Calculated properties

RPBE//rev-vdW-DF2 run on reaction Ir(cod)(Cp)* → Ir(cyclo[CCHCHCHCH])(cod)* + H* on Ir(211) precovered with 7.7 NH per nm², 1.82 nm² cell, cod: 1,5-cyclooctadiene (remark: any barrier to entering the layer is left out; the top lies below the separated reactants or products) finished: energy of the transition state relative to the gas-phase reactant = 1.77 eV
rev-vdW-DF2 run on the reaction N2H4* → 2 NH2* on Ru(10-15) precovered with 8.9 NH per nm², 1.35 nm² cell (remark: this method missed its lab check on clean surfaces' barriers; the layer rearranges into a higher form than its reference, and a lower one may exist; any barrier to entering the layer is left out) finished: energy of the transition state relative to the gas-phase reactant = -0.47 eV
rev-vdW-DF2 run on reaction Rh(cod)(Cp)* → Rh(Cp)* + cod* on Rh(111) precovered with 5.1 H per nm², 1.57 nm² cell, cod: 1,5-cyclooctadiene (remark: this method missed its lab check on clean surfaces' barriers; any barrier to entering the layer is left out; DFT didn't follow the whole path) finished: energy of the transition state relative to the gas-phase reactant = 0.15 eV